Computed values

CdSnP2 chalcopyrite, shear strain of +4.5% between the [001] and [100] directions
functional: DFT (LDA)
remark: doubtful: the gap is so narrow that the bands may be crossed or inverted
theoretical energy gap: 0.06 eV
experimental value: unstrained CdSnP2 (chalcopyrite, I-42d): band gap 1.17 eV

InBiSb2Se2Te4 in Pm
functional: r2SCAN+D3(BJ)
remark: doubtful: the gap is so narrow that the bands may be inverted
hole effective mass (harmonic mean over directions): 0.267 m_0

Sr2Li2HfSe5 in C2/m, -0.5% biaxial strain in the (001) plane
functional: DFT-PBEsol
remark: without LO-TO splitting
ω_max(Γ): 422 cm-1

CaMnSi2O6 in R-3, -2% [11-20] uniaxial strain
functional: rigid-ion Morse (force field)
remark: without LO-TO splitting
ω_max(Γ): 927 cm-1

BaAs in P-62m
functional: DFT-PBEsol
remark: doubtful: the gap is so narrow that the bands may be inverted
electron effective mass: 0.25 m_0

CaMgTe2 in R-3m
functional: PBEsol+D3(BJ)
hole effective mass (harmonic mean over directions): 0.320 m_0

GaAlAs2 in P3m1
functional: DFT-PBEsol
volume per atom: 22.8 A^3/atom

Cs4CdHgBr2 in Amm2
functional: DFT-PBEsol
polycrystalline longitudinal sound velocity: 1.772 km/s
speed of sound (shear waves, polycrystal): 0.957 km/s
ΘD (elastic): 86.79 K

AgSeF6 in Fm-3m
functional: LDA+SOC
theoretical energy gap: 0.00 eV

Mg2Cd3S5 in R3m, biaxially strained by +1.5% in the (0001) plane
functional: DFT-r2SCAN
strain energy: 3.482 meV per atom
half-trace of the in-plane stress tensor (compression negative): 1.515 GPa

MgCd3S2Se2 in R3m
functional: optB86b-vdW
volume per atom: 26.5 A^3/atom

CdInAsS in R3m
functional: DFT-HSE06
cell parameter a: 4.254 Å
unit-cell parameter c: 20.75 Å
density: 5.120 g/cc
average distance from each atom to its closest neighbor: 2.572 Å